Calculated properties

Compound, Space group, Case, Method, Remark, Result
TiMoTaC3 (010), C2/m, slab thickness = 13.9 Å, r2SCAN, -, average nearest-neighbor distance ⟨dNN⟩ 2.130 Å; z_max − z_min of the slab's atomic positions 12.46 Å; minimum nearest-neighbour distance 2.040 Å
Zr4Zn2In5, P2/m, "neutral Zn self-interstitial (Zn_i), 33-atom host supercell, chemical potentials taken from the elemental phases", r2SCAN, -, E_form 0.82 eV
Mn2ZrGe2 (100), I4/mmm, slab thickness = 7.5 Å, HSE06, -, work function φ 4.36 eV
CeAu4Zn2, I4/mmm, "Ni replacing Au (NiAu), on 1 of 16 sublattice sites", PBEsol, -, cell spin magnetic moment 1.74 Bohr magnetons; maximum atom-resolved spin moment 0.504 Bohr magnetons; DOS near EF (about ±0.4 eV) 1.464 states/eV per atom; spin polarization near the Fermi level 32.49 %
ordered Sc0.375In0.125Al0.5N, Cm, "neutral In-on-Sc antisite (InSc) (site 3 of 3), supercell size: 32 atoms", PBEsol, -, computed largest eigenvalue gap in the neighborhood of the Fermi level 1.600 eV; computed energy gap between occupied and unoccupied states 1.600 eV
RbInMo2O8, P-3m1, "neutral O vacancy (3-fold site), 36-atom cell", LDA, -, computed largest eigenvalue gap in the neighborhood of the Fermi level 2.333 eV; computed energy gap between occupied and unoccupied states 2.333 eV
CaMoSiO5, C2/c, "neutral Ca vacancy (VCa), supercell size: 32 atoms", PBEsol, doubtful, cell spin magnetic moment 6 Bohr magnetons
Ba6PN2, C2/m, -, SevenNet-l3i5 (machine-learned potential), without LO-TO splitting, highest Γ-point phonon frequency 264 1/cm